Calculated properties

Task: estimate the ωB97X-D3(BJ) result for gaseous AsH(OMe)⁻ (singlet, anion of: hydrido(methoxo)arsenic).
Answer: zero-point energy 1.297 eV, lowest harmonic wavenumber 175 cm-1 and highest harmonic wavenumber 3000 cm-1

Task: estimate the ωB97X-D3(BJ) result for gaseous InH(NH3) (name: amminehydridoindium).
Answer: zero-point energy 1.119 eV, lowest harmonic wavenumber 83 cm-1 and highest harmonic wavenumber 3640 cm-1

Q: What does ωB97X-D3(BJ) give for gaseous NiCl2(OMe2) (name: dichloro(dimethyl ether)nickel)?
A: The zero-point energy is 2.314 eV.

Task: estimate the ωB97X-D3(BJ) result for gaseous ZrO(OH)2 (name: dihydroxooxozirconium).
Answer: zero-point energy 0.772 eV, lowest harmonic wavenumber 75 cm-1 and highest harmonic wavenumber 3970 cm-1